Calculated properties

formula  space group  system  functional  phonon-limited resistivity at 77 K by Ziman's formula in r2SCAN, with any correction for spin-orbit coupling [μΩ cm]
Y2BiS  R-3m  spin-orbit: if heavy  the Boltzmann equation for a metal (r2SCAN, scaled by Ziman's formula, with PBEsol's spin-orbit correction)  10.78
Ti2PTe2  R-3m  spin-orbit: if heavy  the Boltzmann equation for a metal (r2SCAN, scaled by Ziman's formula, with PBEsol's spin-orbit correction)  7.26
MgHf3B8  P6/mmm  spin-orbit: if heavy  the Boltzmann equation for a metal (r2SCAN, scaled by Ziman's formula, with PBEsol's spin-orbit correction)  0.53
Zr3Os4Al  R-3m  spin-orbit: if heavy  the Boltzmann equation for a metal (r2SCAN, scaled by Ziman's formula, with PBEsol's spin-orbit correction)  2.37
ThP  Fm-3m  spin-orbit: if heavy  the Boltzmann equation for a metal (r2SCAN, scaled by Ziman's formula, with PBEsol's spin-orbit correction)  2.44